Simulation summary

formula, symmetry, case, functional, result
orthorhombic ordered Mg0.5Hg0.5Se, Pmn2_1, -, r2SCAN+rVV10, lattice thermal conductivity in its best direction at 300 K by the Boltzmann equation in r2SCAN 1.06 W/(m K)
monoclinic InTa3O9, P2_1/m, -, r2SCAN, lattice thermal conductivity in its best direction at 300 K by the Boltzmann equation in r2SCAN 3.98 W/(m K)
trigonal ordered Ge0.5Si0.5O2, P3_121, temperature: 300, r2SCAN, lattice thermal conductivity in its best direction at 300 K by the Boltzmann equation in r2SCAN 9.49 W/(m K); mean lattice thermal conductivity with one isotope of each element at 300 K by the Boltzmann equation in r2SCAN 6.39 W/(m K); share of the heat-carrying phonons' scattering that is by four-phonon collisions at 300 K by the Boltzmann equation in r2SCAN 22.6 %; free path beyond which half of the heat is carried at 300 K by the Boltzmann equation in r2SCAN 41.8 nm; lattice thermal conductivity along a at 300 K by the Boltzmann equation in r2SCAN 4.77 W/(m K); lattice thermal conductivity along b at 300 K by the Boltzmann equation in r2SCAN 4.77 W/(m K)
monoclinic In2Te2S, Cc, -, r2SCAN+rVV10, lattice thermal conductivity in its best direction at 300 K by the Boltzmann equation in r2SCAN 2.82 W/(m K)
beta-dicalcium silicate, -, temperature: 300, r2SCAN, lattice thermal conductivity in its best direction at 300 K by the Boltzmann equation in r2SCAN 3.38 W/(m K); mean lattice thermal conductivity with one isotope of each element at 300 K by the Boltzmann equation in r2SCAN 2.90 W/(m K); share of the heat-carrying phonons' scattering that is by four-phonon collisions at 300 K by the Boltzmann equation in r2SCAN 12.1 %; free path beyond which half of the heat is carried at 300 K by the Boltzmann equation in r2SCAN 12.4 nm; lattice thermal conductivity along a at 300 K by the Boltzmann equation in r2SCAN 2.64 W/(m K); lattice thermal conductivity along b at 300 K by the Boltzmann equation in r2SCAN 3.38 W/(m K)
monoclinic K2ThMo3O12, C2/c, -, r2SCAN, lattice thermal conductivity in its best direction at 300 K by the Boltzmann equation in r2SCAN 1.44 W/(m K); rise in the lattice thermal conductivity in r2SCAN at 300 K with one isotope of each element 0.4 %
monoclinic Zn3Te2Se, Cc, -, r2SCAN+rVV10, lattice thermal conductivity in its best direction at 300 K by the Boltzmann equation in r2SCAN 11.40 W/(m K)
rhombohedral CaGeF6, R-3, -, r2SCAN, lattice thermal conductivity in its best direction at 300 K by the Boltzmann equation in r2SCAN 1.67 W/(m K)
tetragonal ordered BeTe0.6Se0.4, I-4m2, -, r2SCAN, lattice thermal conductivity in its best direction at 300 K by the Boltzmann equation in r2SCAN 41.70 W/(m K); rise in the lattice thermal conductivity in r2SCAN at 300 K with one isotope of each element 36.41 %
monoclinic ZnBeGe2N4, Pc, temperature: 300, r2SCAN, lattice thermal conductivity in its best direction at 300 K by the Boltzmann equation in r2SCAN 45.27 W/(m K); mean lattice thermal conductivity with one isotope of each element at 300 K by the Boltzmann equation in r2SCAN 47.92 W/(m K); share of the heat-carrying phonons' scattering that is by four-phonon collisions at 300 K by the Boltzmann equation in r2SCAN 2.0 %; free path beyond which half of the heat is carried at 300 K by the Boltzmann equation in r2SCAN 231.1 nm; lattice thermal conductivity along a at 300 K by the Boltzmann equation in r2SCAN 40.45 W/(m K); lattice thermal conductivity along b at 300 K by the Boltzmann equation in r2SCAN 43.52 W/(m K)
chalcopyrite BeSnP2, -, -, r2SCAN+rVV10, lattice thermal conductivity in its best direction at 300 K by the Boltzmann equation in r2SCAN 36.43 W/(m K)
orthorhombic Y2Se2S, Immm, -, r2SCAN, lattice thermal conductivity in its best direction at 300 K by the Boltzmann equation in r2SCAN 10.01 W/(m K)
monoclinic Cd2UO5, C2/c, -, r2SCAN, lattice thermal conductivity in its best direction at 300 K by the Boltzmann equation in r2SCAN 1.71 W/(m K)
rhombohedral ScNbNi2Sn2, R3m, -, r2SCAN+rVV10, lattice thermal conductivity in its best direction at 300 K by the Boltzmann equation in r2SCAN 13.11 W/(m K)
tetragonal NaDyO2, I4_1/amd, temperature: 300, r2SCAN, lattice thermal conductivity in its best direction at 300 K by the Boltzmann equation in r2SCAN 7.05 W/(m K); mean lattice thermal conductivity with one isotope of each element at 300 K by the Boltzmann equation in r2SCAN 6.64 W/(m K); share of the heat-carrying phonons' scattering that is by four-phonon collisions in r2SCAN at 300 K 25.2 %; free path beyond which half of the heat is carried at 300 K by the Boltzmann equation in r2SCAN 87.3 nm; lattice thermal conductivity along a at 300 K by the Boltzmann equation in r2SCAN 7.05 W/(m K); lattice thermal conductivity along b at 300 K by the Boltzmann equation in r2SCAN 7.05 W/(m K)
tetragonal ordered Ga0.5Al0.5Sb, P-4m2, temperature: 300, r2SCAN, lattice thermal conductivity in its best direction at 300 K by the Boltzmann equation in r2SCAN 45.36 W/(m K); mean lattice thermal conductivity with one isotope of each element at 300 K by the Boltzmann equation in r2SCAN 44.71 W/(m K); share of the heat-carrying phonons' scattering that is by four-phonon collisions at 300 K by the Boltzmann equation in r2SCAN 18.4 %; free path beyond which half of the heat is carried at 300 K by the Boltzmann equation in r2SCAN 1162.4 nm; lattice thermal conductivity along a at 300 K by the Boltzmann equation in r2SCAN 45.36 W/(m K); lattice thermal conductivity along b at 300 K by the Boltzmann equation in r2SCAN 45.36 W/(m K)